Computed values

With PET-OMat-S (machine-learned potential), we obtain for ordered Nb0.5Ta0.5O2 (#65) a shear modulus (Hill average) of 94.65 GPa, a Young's modulus (Hill average) of 250.0 GPa, a Poisson's ratio (Hill average) of 0.320, a longitudinal speed of sound in a polycrystal of 6.827 km/s, a transverse speed of sound in a polycrystal of 3.509 km/s and an elastic Debye temperature of 508.8 K.
With PBE+rVV10L, we obtain for NbSi2 (P6/mmm) a density of states within about 0.2 eV of the Fermi level of 0.513 states/eV per atom and an energy relative to the P6422 structure of 485.3 meV/atom.
With r2SCAN+SOC, we obtain for LaGeGa (#119) a density of states within about 0.2 eV of the Fermi level of 0.352 states/eV per atom.
With DFT (LDA), we obtain for HfCrN2 (#164) (in the HfMoN2 lattice) a theoretical band gap of 0.00 eV.
Calculations on In2GaAl4P7 (#44) ((001) biaxial strain, ε = +1%) with GFN1-xTB (tight binding) yield an energy relative to the unstrained cell of 1.335 meV/atom and a mean in-plane stress, positive in tension of 0.932 GPa.
With PET-OMAD-S+D3(BJ) (machine-learned potential), we obtain for ordered Cs0.5Na0.5F (#166) ((0001) biaxial strain, ε = +0.5%) an energy relative to the unstrained cell of 0.186 meV/atom and a mean in-plane stress, positive in tension of 0.322 GPa.
Calculations on Hf2NbNiSi4 (#6) with DFT (r2SCAN) yield a density of 8.199 g/cm³, a mean distance to the nearest neighbour of 2.448 Å, a lattice constant a of 4.985 Å, a lattice constant b of 3.727 Å, a lattice constant c of 6.854 Å and a β of the conventional cell of 98.99 °.
Calculations on TiO2 (titanium dioxide) (#136) (in the SnO2 lattice) with DFT-PBEsol (remark: doubtful) yield a mean electron mass of 1.04 electron masses. As measured, unstrained TiO2 (anatase, I41/amd) has an electron mass of 1 m_e (single crystal).
With DFT-PBEsol, we obtain for Ag6ZnSn (#25) ((100) biaxial strain, ε = -1.2%) a volume of 16.8 Å³ per atom.
With PET-OMAD-S (machine-learned potential), we obtain for wurtzite gallium arsenide (#186) ((0001) biaxial strain, ε = -0.75%) a lowest optical phonon at the zone centre (negative if imaginary) of 50.56 cm⁻¹.
Calculations on LiScCu2O4 (#123) with DFT-PBE yield a volume of 10.5 Å³ per atom.
With DFT (r2SCAN), we obtain for ScBP2 (P-3m1) (+1.5% uniaxial strain along [0001]) a density of states within about 0.2 eV of the Fermi level of 0.444 states/eV per atom.